First-principles data

Mo2TiS2Se4 (P-3m1, No. 164), lattice fixed to that of Hf2TiS2Se4
functional: optPBE-vdW
N(E) within ~0.2 eV of EF: 0.619 states/eV per atom